Formula & Symmetry & Method & Calculated band gap [eV] \\
\hline
HgZn7Hf8F48 & R-3 & PBE0 & 7.50 \\